First-principles data

Calculations on an O atom (neighbours Ga at 1.86 Å (which has 3 O), Ga at 1.89 Å (4 O), In at 2.24 Å (5 O); 3.12 Å from the defect) at an O vacancy (charge +1; the missing O was bonded to 1 In, 1 Ga and 1 Zn; nearest metals Ga at 1.7 Å, Zn at 2.0 Å, In at 2.5 Å, Ga at 3.1 Å and In at 3.5 Å) in non-crystalline In–Ga–Zn oxide with [In]:[Ga]:[Zn] = 1:3:2 with r²SCAN (remark: a learned potential made the glass; this form is never the stable one in HSE06) yield a l = 0 component of the spin population in the atom's PAW augmentation sphere of 0.006 electrons and a p contribution to the atom's net spin in its projector augmented-wave (PAW) sphere of 0.071 electrons.
With r²SCAN, we obtain for a Ga atom (neighbours O at 1.83, 1.83 and 1.88 Å; nearest metal Zn at 2.83 Å; 1.61 Å from the defect) with the most spin in its sphere at an O vacancy (charge +1; the missing O was bonded to 1 In, 1 Ga and 2 Zn; nearest metals Ga at 1.6 Å, Zn at 2.1 Å, In at 2.3 Å, Zn at 2.7 Å and Ga at 3.4 Å) in InGaZnO4 (amorphous, quench rate = 270 K/ps) (remark: a learned potential made the glass; the structure isn't a minimum in HSE06; this form is never the stable one in HSE06) a l = 0 component of the spin population in the atom's PAW augmentation sphere of 0.088 electrons, a p contribution to the atom's net spin in its projector augmented-wave (PAW) sphere of 0.104 electrons and a d component of the site-projected spin magnetisation (PAW sphere) of 0.005 electrons.
Calculations on an O atom (neighbours Ga at 1.82 Å (which has 3 O), In at 2.15 Å (5 O), In at 2.24 Å (6 O), In at 2.37 Å (6 O); 4.18 Å from the defect) at an O vacancy holding one H (charge 0; as H on metal; the missing O was bonded to 3 In and 1 Ga; nearest metals In at 2.1 Å, In at 2.4 Å, Ga at 2.6 Å, In at 3.0 Å and In at 3.0 Å) in amorphous In-Ga-Zn oxide (In:Ga:Zn = 4:1:1) with HSE06 on r2SCAN geometries (remark: a learned potential made the glass; this form is never the stable one in HSE06) yield a l = 0 component of the spin population in the atom's PAW augmentation sphere of 0.004 electrons and a p contribution to the atom's net spin in its projector augmented-wave (PAW) sphere of 0.050 electrons.
Calculations on an In atom (neighbours O at 2.04, 2.13, 2.16, 2.26, 2.33 and 2.37 Å; nearest metal Zn at 3.03 Å; 3.87 Å from the defect) at interstitial H (charge 0; as H on metal; nearest metals Zn at 1.7 Å, Zn at 1.8 Å, Zn at 3.0 Å, In at 3.6 Å and In at 3.7 Å) in non-crystalline In–Ga–Zn oxide with [In]:[Ga]:[Zn] = 3:1:2 with HSE06 on r2SCAN geometries (remark: a learned potential made the glass; the structure isn't a minimum in HSE06; this form is never the stable one in HSE06) yield a l = 0 component of the spin population in the atom's PAW augmentation sphere of -0.002 electrons, a p contribution to the atom's net spin in its projector augmented-wave (PAW) sphere of -0.002 electrons and a d component of the site-projected spin magnetisation (PAW sphere) of 0.000 electrons.